Crystal, Case, Functional, Remark, Result
amorphous In-Zn-O with In:Zn = 2:1, O atom (of those within 4 Å) whose 1s level changes most at an O vacancy (charge 0), DFT (r2SCAN), such values missed their lab check; a learned potential made the glass; some sites may ionize in a larger cell; some sites aren't minima in HSE06; some sites include a lasting rearrangement of the glass, mean abs(C_Q) of ¹⁷O over 5 sites coordinated by 4 In 2.57 MHz
amorphous In-Ga-Zn oxide (In:Ga:Zn = 4:1:1), O atom (of those within 4 Å) whose 1s level changes most at an O vacancy (charge 0), HSE06 on r²SCAN geometries, such values missed their lab check; a learned potential made the glass; some sites may ionize in a larger cell; some sites aren't minima in HSE06; some sites include a lasting rearrangement of the glass, average absolute ¹⁷O quadrupole coupling constant C_Q for 25 sites 3.76 MHz; minimum absolute nuclear quadrupole coupling constant C_Q of oxygen-17 among 25 sites 1.13 MHz; upper end of the range of ¹⁷O C_Q magnitudes across 25 sites 6.22 MHz; variability (1 SD) in the magnitude of the ¹⁷O QCC (C_Q) across 25 sites 1.49 MHz; average magnitude of C_Q = e²qQ/h for ¹⁷O over the 4 sites with a bonding environment of 2 In and 1 Ga 4.70 MHz; average magnitude of C_Q = e²qQ/h for ¹⁷O over the 3 sites with a bonding environment of 2 In and 1 Zn 5.45 MHz
amorphous In-Zn-O with In:Zn = 1:2, O atom (of those within 4 Å) whose 1s level changes most at interstitial H (charge -1), HSE06 on r²SCAN geometries, such values missed their lab check; a learned potential made the glass; some sites may ionize in a larger cell; some sites aren't minima in HSE06; some sites include a lasting rearrangement of the glass; most sites probably have a lower form, average absolute ¹⁷O quadrupole coupling constant C_Q for 28 sites 3.17 MHz; minimum absolute nuclear quadrupole coupling constant C_Q of oxygen-17 among 28 sites 1.12 MHz; upper end of the range of ¹⁷O C_Q magnitudes across 28 sites 6.35 MHz; variability (1 SD) in the magnitude of the ¹⁷O QCC (C_Q) across 28 sites 1.41 MHz; average magnitude of C_Q = e²qQ/h for ¹⁷O over the 10 sites with a bonding environment of 2 In and 2 Zn 3.01 MHz; mean abs(C_Q) of ¹⁷O over 3 sites coordinated by 3 In 5.81 MHz
amorphous In-Ga oxide (In:Ga = 1:5), O atom (of those within 4 Å) whose 1s level changes most at interstitial H (charge -1), HSE06 on r²SCAN geometries, such values missed their lab check; a learned potential made the glass; some sites include a lasting rearrangement of the glass; most sites probably have a lower form, average absolute ¹⁷O quadrupole coupling constant C_Q for 32 sites 5.21 MHz; minimum absolute nuclear quadrupole coupling constant C_Q of oxygen-17 among 32 sites 2.36 MHz; upper end of the range of ¹⁷O C_Q magnitudes across 32 sites 6.96 MHz; variability (1 SD) in the magnitude of the ¹⁷O QCC (C_Q) across 32 sites 1.22 MHz; mean abs(C_Q) of ¹⁷O over 14 sites coordinated by 3 Ga 5.60 MHz; average magnitude of C_Q = e²qQ/h for ¹⁷O over the 3 sites with a bonding environment of 2 In and 1 Ga 5.09 MHz
amorphous In-Zn-O with In:Zn = 5:1, hydroxyl's O at interstitial H (charge -1; with two electrons trapped on metals), LAK on r²SCAN geometries, such values missed their lab check; a learned potential made the glass; most sites may ionize in a larger cell; some sites aren't minima in HSE06; most sites include a lasting rearrangement of the glass; most sites are probably less stable than at charge +1, average magnitude of C_Q = e²qQ/h for ¹⁷O over the 4 sites with a bonding environment of 1 In and 1 Zn 5.89 MHz
amorphous Ga2O3, O atom (of those within 4 Å) whose 1s level changes most at an O vacancy (charge 0), LAK on r²SCAN geometries, such values missed their lab check; a learned potential made the glass; some sites include a lasting rearrangement of the glass, average absolute ¹⁷O quadrupole coupling constant C_Q for 33 sites 5.06 MHz; minimum absolute nuclear quadrupole coupling constant C_Q of oxygen-17 among 33 sites 2.34 MHz; upper end of the range of ¹⁷O C_Q magnitudes across 33 sites 6.92 MHz; variability (1 SD) in the magnitude of the ¹⁷O QCC (C_Q) across 33 sites 0.99 MHz; mean abs(C_Q) of ¹⁷O over 28 sites coordinated by 3 Ga 5.26 MHz
amorphous Ga-Zn-O with Ga:Zn = 1:1, O atom (of those within 4 Å) whose 1s level changes most at an O vacancy holding one H (charge +1), HSE06 on r²SCAN geometries, such values missed their lab check; a learned potential made the glass; some sites include a lasting rearrangement of the glass, mean abs(C_Q) of ¹⁷O over 4 sites coordinated by 3 Ga 5.27 MHz; average magnitude of C_Q = e²qQ/h for ¹⁷O over the 4 sites with a bonding environment of 1 Ga and 2 Zn 5.22 MHz
"amorphous mixed oxide of indium, gallium and zinc in the atomic proportions 1:1:4", O atom (of those within 4 Å) whose 1s level changes most at an O vacancy holding one H (charge +1), DFT (r2SCAN), such values missed their lab check; a learned potential made the glass; some sites include a lasting rearrangement of the glass, average absolute ¹⁷O quadrupole coupling constant C_Q for 18 sites 2.93 MHz; minimum absolute nuclear quadrupole coupling constant C_Q of oxygen-17 among 18 sites 1.07 MHz; upper end of the range of ¹⁷O C_Q magnitudes across 18 sites 5.55 MHz; variability (1 SD) in the magnitude of the ¹⁷O QCC (C_Q) across 18 sites 1.22 MHz; average magnitude of C_Q = e²qQ/h for ¹⁷O over the 4 sites with a bonding environment of 1 Ga and 3 Zn 2.97 MHz; average magnitude of C_Q = e²qQ/h for ¹⁷O over the 4 sites with a bonding environment of 2 In and 2 Zn 2.70 MHz
amorphous In-Ga-O with In:Ga = 1:2, hydroxyl's O at interstitial H (charge +1), HSE06 on r²SCAN geometries, such values missed their lab check; a learned potential made the glass; some sites aren't minima in HSE06; some sites include a lasting rearrangement of the glass, average absolute ¹⁷O quadrupole coupling constant C_Q for 32 sites 5.78 MHz; minimum absolute nuclear quadrupole coupling constant C_Q of oxygen-17 among 32 sites 2.97 MHz; upper end of the range of ¹⁷O C_Q magnitudes across 32 sites 8.44 MHz; variability (1 SD) in the magnitude of the ¹⁷O QCC (C_Q) across 32 sites 1.33 MHz; mean abs(C_Q) of ¹⁷O over 7 sites coordinated by 2 Ga 6.57 MHz; average magnitude of C_Q = e²qQ/h for ¹⁷O over the 7 sites with a bonding environment of 2 In and 1 Ga 4.33 MHz
"amorphous mixed oxide of indium, gallium and zinc in the atomic proportions 2:1:1", O atom (of those within 4 Å) whose 1s level changes most at an O vacancy (charge 0), DFT (r2SCAN), such values missed their lab check; a learned potential made the glass; some sites may ionize in a larger cell; some sites include a lasting rearrangement of the glass, "average absolute ¹⁷O quadrupole coupling constant C_Q for 33 sites 3.20 MHz; minimum absolute nuclear quadrupole coupling constant C_Q of oxygen-17 among 33 sites 1.72 MHz; upper end of the range of ¹⁷O C_Q magnitudes across 33 sites 5.88 MHz; variability (1 SD) in the magnitude of the ¹⁷O QCC (C_Q) across 33 sites 1.18 MHz; ¹⁷O NQCC magnitude abs(C_Q), averaged over the 6 sites where it is bonded to 2 In, 1 Ga and 1 Zn 2.88 MHz"
"amorphous mixed oxide of indium, gallium and zinc in the atomic proportions 3:1:2", hydroxyl's O at an O vacancy holding two H (charge +2), LAK on r²SCAN geometries, such values missed their lab check; a learned potential made the glass; some sites include a lasting rearrangement of the glass, average absolute ¹⁷O quadrupole coupling constant C_Q for 7 sites 5.51 MHz; minimum absolute nuclear quadrupole coupling constant C_Q of oxygen-17 among 7 sites 3.50 MHz; upper end of the range of ¹⁷O C_Q magnitudes across 7 sites 6.90 MHz; variability (1 SD) in the magnitude of the ¹⁷O QCC (C_Q) across 7 sites 1.22 MHz
"amorphous mixed oxide of indium, gallium and zinc in the atomic proportions 3:1:1", hydroxyl's O at interstitial H (charge +1), HSE06 on r²SCAN geometries, such values missed their lab check; a learned potential made the glass; some sites aren't minima in HSE06; some sites include a lasting rearrangement of the glass, average absolute ¹⁷O quadrupole coupling constant C_Q for 32 sites 5.39 MHz; minimum absolute nuclear quadrupole coupling constant C_Q of oxygen-17 among 32 sites 3.28 MHz; upper end of the range of ¹⁷O C_Q magnitudes across 32 sites 6.89 MHz; variability (1 SD) in the magnitude of the ¹⁷O QCC (C_Q) across 32 sites 0.92 MHz; average magnitude of C_Q = e²qQ/h for ¹⁷O over the 5 sites with a bonding environment of 2 In and 1 Zn 5.70 MHz; mean abs(C_Q) of ¹⁷O over 13 sites coordinated by 3 In 5.25 MHz
low-density a-InGaZnO4 model with ρ = 4.75 g·cm⁻³, hydroxyl's O at interstitial H (charge -1; with two electrons trapped on metals), DFT (r2SCAN), such values missed their lab check; a learned potential made the glass; some sites may ionize in a larger cell; some sites aren't minima in HSE06; some sites include a lasting rearrangement of the glass; most sites are probably less stable than at charge +1, average absolute ¹⁷O quadrupole coupling constant C_Q for 34 sites 6.11 MHz; minimum absolute nuclear quadrupole coupling constant C_Q of oxygen-17 among 34 sites 4.14 MHz; upper end of the range of ¹⁷O C_Q magnitudes across 34 sites 7.80 MHz; variability (1 SD) in the magnitude of the ¹⁷O QCC (C_Q) across 34 sites 0.82 MHz
"amorphous mixed oxide of indium, gallium and zinc in the atomic proportions 1:1:2", hydroxyl's O at an O vacancy holding two H (charge +2), HSE06 on r²SCAN geometries, such values missed their lab check; a learned potential made the glass; some sites include a lasting rearrangement of the glass, average absolute ¹⁷O quadrupole coupling constant C_Q for 8 sites 5.59 MHz; minimum absolute nuclear quadrupole coupling constant C_Q of oxygen-17 among 8 sites 4.08 MHz; upper end of the range of ¹⁷O C_Q magnitudes across 8 sites 6.86 MHz; variability (1 SD) in the magnitude of the ¹⁷O QCC (C_Q) across 8 sites 1.03 MHz
amorphous In-Ga-Zn oxide (In:Ga:Zn = 10:1:1), O atom (of those within 4 Å) whose 1s level changes most at an O vacancy holding one H (charge -1; with two electrons trapped on metals), LAK on r²SCAN geometries, such values missed their lab check; a learned potential made the glass; most sites may ionize in a larger cell; some sites aren't minima in HSE06; some sites include a lasting rearrangement of the glass; most sites are probably less stable than at charge +1, mean abs(C_Q) of ¹⁷O over 4 sites coordinated by 3 In 4.32 MHz; average magnitude of C_Q = e²qQ/h for ¹⁷O over the 3 sites with a bonding environment of 3 In and 1 Zn 1.98 MHz; mean abs(C_Q) of ¹⁷O over 3 sites coordinated by 4 In 2.45 MHz